formula & symmetry & system & theory & remark & E_surf [J/m^2] \\
\hline
Pr2MgIr2 & Immm & (011) surface & DFT-r2SCAN & - & 1.13 \\
CuMg2GaS4(010) slab & Pmn21 & - & DFT-r2SCAN & - & 0.57 \\
Pd4AlSi & Pnma & (114) surface & DFT-r2SCAN & - & 1.50 \\
RhSnS(001) slab & P21/c & - & DFT-r2SCAN & - & 0.93 \\
ZrNbCo4 & F-43m & (211) surface & DFT-r2SCAN & - & 2.51 \\
In2Te2Se & Cc & (021) surface & r2SCAN+rVV10 & - & 0.49 \\
PdSc4O8(021) slab & Cmmm & - & r2SCAN+U+rVV10 & perhaps lowered by a distortion & 0.58 \\
B2CS(102) slab & I-42d & - & r2SCAN+rVV10 & - & 2.07 \\